{"formula": "GaIn2N3", "sg": "Amm2", "xc": "DFT (PBEsol)", "electronic DOS in a window of about ±0.4 eV centered on the Fermi energy [states/eV per atom]": 0.146}